Calculated properties

crystal & space group & case & method & remark & result \\
\hline
Sn4S2TeSe & Pm & - & rVV10 & - & volume per atom 29.1 Å³ per atom \\
zinc-blende ZnSe & - & +1% (001) biaxial strain & GGA-PBEsol & - & strain energy E$_s$ 0.985 meV/atom; mean in-plane stress σ$_∥$ (positive = tensile) 0.764 GPa \\
Zr$_4$AgCu & C2/m & uniaxially strained by +2.25% along [010] & GGA-PBEsol & - & volume per atom 19.8 Å³ per atom \\
RuIrNiCu & Pmm2 & - & GGA-PBE & - & maximum first-shell Ni–neighbour separation r$_{max}$ 2.686 Å \\
NbSSe & - & nanosheet & GGA-PBEsol & - & WF 5.83 eV \\
AgNiRhF$_6$ & P4$_2$nm & - & r²SCAN & - & net magnetic moment μ 0.22 Bohr magnetons per atom \\
TiMoRu6 & P-6m2 & +1.6% biaxial strain in the (11-20) plane, other dimensions held & GGA-PBEsol & - & mean NN distance 2.682 Å; minimum first-shell coordination distance d$_{min}$ of Ti 2.668 Å; maximum first-shell Ti–neighbour separation r$_{max}$ 2.773 Å \\
Sn$_3$C$_2$Si & Cm & - & GGA-PBEsol & - & ΔE$_f$ 0.56 eV/atom \\
Pt$_3$In & Pm$\bar{3}$m & in the Cd$_3$In lattice & GGA-PBEsol & - & density of states N(E) averaged over approximately E$_F$ ± 0.2 eV 1.278 states/eV per atom; mean carrier speed at the Fermi energy 2.359 10⁵ m/s \\
ZrTi$_2$N$_3$ & Immm & +1% (001) biaxial strain & r²SCAN & - & unit-cell parameter a 3.119 Å; b-axis length 4.427 Å; lattice parameter c 9.216 Å; mass per unit volume 5.977 g cm⁻³; mean NN distance 2.150 Å; minimum first-shell coordination distance d$_{min}$ of Zr 2.213 Å \\
TiSiO4 & P-421m & - & GGA-PBE & - & m$_h$* (harmonic average over directions) 1.963 m₀ \\
LiFeHf$_2$O$_6$ & Amm2 & - & LAK & not the ground state; doubtful: it includes the strain energy of another functional's geometry & ΔE$_f$ -2.85 eV/atom \\